Compound, System, Method, Result
intermediate in the aqueous oxidation of the Si-Ge bond of SiH2(GeH3)-GeH3 (a cluster model of SiGe) by ClO⁻, "3 further explicit waters, etchant at 1 mol/L, multistep oxidation; at this point: adduct", ωB97M-V/SMD//B3LYP-D4, Si-Ge WBO (bond to leaving group) 0.78; partial charge on the central Si from IAO population analysis 0.53 e; leaving Ge atom charge (IAO) 0.04 e; bond order (Wiberg) of the new Si–O linkage 0.34
the first transition state in the aqueous oxidation of the Si-Ge bond of SiH(GeH3)F-GeH3 (a cluster model of SiGe) by peracetic acid, "3 further explicit waters, etchant at 1 mol/L, multistep oxidation; at this point: Si-O forms and H transfer", ωB97M-V/SMD//B3LYP-D4, Si-Ge WBO (bond to leaving group) 0.93; partial charge on the central Si from IAO population analysis 0.82 e; leaving Ge atom charge (IAO) 0.18 e; WBI of the forming Si–O bond 0.30
first transition state in the aqueous oxidation of the Si-Ge bond of SiH2(OH)-GeH3 (a cluster model of SiGe) by HO2⁻, "3 further explicit waters, etchant at 1 mol/L, multistep oxidation; at this point: Si-O forms", ωB97M-V/SMD//B3LYP-D4, Si-Ge WBO (bond to leaving group) 0.94; partial charge on the central Si from IAO population analysis 0.92 e; leaving Ge atom charge (IAO) 0.16 e; WBI of the forming Si–O bond 0.12
the third transition state in the aqueous cleavage of the Si-Ge bond of Si(GeH3)3-GeH3 (a cluster model of SiGe) by HF, "3 further explicit waters, etchant at 1 mol/L, associative path; at this point: 2 H transfers", ωB97M-V/SMD//B3LYP-D4, Si-Ge WBO (bond to leaving group) 0.05; partial charge on the central Si from IAO population analysis 0.62 e; leaving Ge atom charge (IAO) -0.29 e